{"compound": "NbAs2", "space_group": "C2/m, #12", "system": "Cu atom occupying an As lattice site (Cu(As)) (8-fold site), 1 in 24", "method": "HSE06 hybrid DFT", "substitution energy E_sub [eV]": 2.81}
{"compound": "AgRhMg6", "space_group": "C2/m, #12", "system": "Zn atom occupying a Mg lattice site (Zn(Mg)) (13-fold site), 1 in 24", "method": "PET-OMat-S (machine-learned potential)", "substitution energy E_sub [eV]": 0.16}
{"compound": "Al4Pt2WTi", "space_group": "Pmm2, #25", "system": "Zn atom occupying an Al lattice site (Zn(Al)) (site 2 of 4), 1 in 16", "method": "SevenNet-l3i5 (machine-learned potential)", "remark": "doubtful: it relaxed to a cell whose proportions differ from the given one's by over 8%", "substitution energy E_sub [eV]": 0.34}
{"compound": "AlGa2PAs2", "space_group": "C2, #5", "system": "Si atom occupying an Al lattice site (Si(Al)), 1 in 6", "method": "HSE06 hybrid DFT", "remark": "doubtful: it includes the strain energy of another functional's geometry", "substitution energy E_sub [eV]": 2.29}
{"compound": "Cu2Ag", "space_group": "Fd-3m, #227", "system": "Au atom occupying an Ag lattice site (Au(Ag)), 1 in 8", "method": "r2SCAN meta-GGA", "substitution energy E_sub [eV]": -0.23}
{"compound": "ZrO2", "space_group": "P42/nmc, #137", "system": "Zn atom occupying a Zr lattice site (Zn(Zr)), 1 in 8", "method": "GGA-PBEsol", "substitution energy E_sub [eV]": 10.42}
{"compound": "TaBiO4", "space_group": "Pnc2, #30", "system": "Ga atom occupying a Bi lattice site (Ga(Bi)), 1 in 4", "method": "HSE06 hybrid DFT", "substitution energy E_sub [eV]": -0.98}
{"compound": "M'-TaYO4", "space_group": "P2/c, #13", "system": "Cd atom occupying an Y lattice site (Cd(Y)), 1 in 4", "method": "r2SCAN+rVV10", "substitution energy E_sub [eV]": 9.38}
{"compound": "AuIn2", "space_group": "Fm-3m", "system": "Ir substituting for In, 1 in 16", "method": "MS-B86bl", "remark": "doubtful: it includes the strain energy of another functional's geometry", "substitution energy E_sub [eV]": 2.31}
{"compound": "Ga4NiSc", "space_group": "P21/m, #11", "system": "Pb atom occupying a Ga lattice site (Pb(Ga)) (2-fold site), 1 in 16", "method": "MACE-MPA-0 (machine-learned potential)", "substitution energy E_sub [eV]": 1.32}
{"compound": "BiBO3", "space_group": "P21/c, #14", "system": "Se atom occupying an O lattice site (Se(O)) (site 1 of 3), 1 in 24", "method": "HSE06 hybrid DFT", "substitution energy E_sub [eV]": 3.86}
{"compound": "GeS2", "space_group": "Fdd2, #43", "system": "Cd atom occupying a Ge lattice site (Cd(Ge)) (site 1 of 2), 1 in 12", "method": "GGA-PBEsol", "substitution energy E_sub [eV]": 1.26}
{"compound": "B2 RuSi", "system": "Mn atom occupying a Ru lattice site (Mn(Ru)), 1 in 16", "method": "r2SCAN+rVV10", "substitution energy E_sub [eV]": 0.68}
{"compound": "InAu12Mg3", "space_group": "P4/mmm, #123", "system": "Ga atom occupying an Au lattice site (Ga(Au)) (site 4 of 5), 1 in 24", "method": "GGA-PBEsol", "remark": "doubtful", "substitution energy E_sub [eV]": 0.14}
{"compound": "Zr2Al4C5", "space_group": "C2/m, #12", "system": "Co atom occupying an Al lattice site (Co(Al)) (site 2 of 2), 1 in 12", "method": "r2SCAN meta-GGA", "substitution energy E_sub [eV]": 2.31}
{"compound": "L12 MnPt3", "space_group": "Pm-3m", "system": "Pd substituting for Mn, 1 in 8", "method": "DFT-LDA", "remark": "doubtful: it includes the strain energy of another functional's geometry", "substitution energy E_sub [eV]": 1.08}
{"compound": "Cd4SiSe6", "space_group": "Cc, #9", "system": "Sb atom occupying a Si lattice site (Sb(Si)), 1 in 4", "method": "HSE06 hybrid DFT", "remark": "doubtful: it includes the strain energy of another functional's geometry", "substitution energy E_sub [eV]": 2.25}
{"compound": "chalcopyrite ZnGeP2", "system": "Pt atom occupying a Ge lattice site (Pt(Ge)), 1 in 8", "method": "r2SCAN+D3(BJ)", "substitution energy E_sub [eV]": 1.00}
{"compound": "CdBeMg2S4", "space_group": "R3m, #160", "system": "In atom occupying a Cd lattice site (In(Cd)) (site 1 of 2), 1 in 6", "method": "r2SCAN+rVV10", "remark": "doubtful: it includes the strain energy of another functional's geometry", "substitution energy E_sub [eV]": 1.32}
{"compound": "ZnPdLa2As2O2", "space_group": "P-4m2, #115", "system": "S atom occupying an As lattice site (S(As)), 1 in 8", "method": "MACE-MPA-0 (machine-learned potential)", "substitution energy E_sub [eV]": -1.01}
{"compound": "InPd9Mg2", "space_group": "P4/mmm, #123", "system": "Ag atom occupying an In lattice site (Ag(In)), 1 in 4", "method": "GGA-PBEsol", "substitution energy E_sub [eV]": 1.65}
{"compound": "Pt3TaSe8", "space_group": "P-3m1, #164", "system": "P atom occupying a Se lattice site (P(Se)) (site 2 of 4), 1 in 24", "method": "OFR2", "remark": "doubtful: it includes the strain energy of another functional's geometry", "substitution energy E_sub [eV]": 0.61}
{"compound": "Cs4HClBr2", "space_group": "P2/m, #10", "system": "S atom occupying a Cl lattice site (S(Cl)), 1 in 4", "method": "WC", "remark": "doubtful: it includes the strain energy of another functional's geometry", "substitution energy E_sub [eV]": 3.39}
{"compound": "Ge7S2Se4Te", "space_group": "R3m, #160", "system": "Sb atom occupying a Te lattice site (Sb(Te)), 1 in 4", "method": "MACE-MPA-0 (machine-learned potential)", "substitution energy E_sub [eV]": 0.68}
{"compound": "SnIr", "space_group": "P-3m1, #164", "system": "Mg atom occupying a Sn lattice site (Mg(Sn)), 1 in 18", "method": "HSE06 hybrid DFT", "remark": "doubtful: it includes the strain energy of another functional's geometry", "substitution energy E_sub [eV]": 0.93}
{"compound": "NiHfSi2", "space_group": "P4/nmm, #129", "system": "Fe atom occupying a Ni lattice site (Fe(Ni)), 1 in 8", "method": "MACE-MPA-0 (machine-learned potential)", "substitution energy E_sub [eV]": 0.36}
{"compound": "Mo3TiS5Se3", "space_group": "Cm, #8", "system": "N atom occupying a Se lattice site (N(Se)) (site 2 of 3), 1 in 6", "method": "HSE06 hybrid DFT", "remark": "doubtful: it includes the strain energy of another functional's geometry", "substitution energy E_sub [eV]": 1.75}
{"compound": "Ir2NiGa", "space_group": "Fm-3m", "system": "Pt substituting for Ir, 1 in 16", "method": "GGA-PBEsol", "substitution energy E_sub [eV]": -0.41}
{"compound": "PtHfSi", "space_group": "Pnma, #62", "system": "Cu atom occupying a Si lattice site (Cu(Si)), 1 in 8", "method": "HSE06 hybrid DFT", "remark": "doubtful: it includes the strain energy of another functional's geometry", "substitution energy E_sub [eV]": 2.03}
{"compound": "Hg4S2SeTe", "space_group": "Pmm2, #25", "system": "I atom occupying a Se lattice site (I(Se)), 1 in 4", "method": "r2SCAN meta-GGA", "substitution energy E_sub [eV]": 0.12}
{"compound": "ZrNb3C2N2", "space_group": "P4/mmm", "system": "Ti substituting for Zr, 1 in 4", "method": "GGA-PBEsol", "substitution energy E_sub [eV]": 0.05}
{"compound": "HPb2PF10", "space_group": "P-1, #2", "system": "Sb atom occupying a Pb lattice site (Sb(Pb)), 1 in 4", "method": "r2SCAN meta-GGA", "remark": "doubtful: it includes the strain energy of another functional's geometry", "substitution energy E_sub [eV]": 2.94}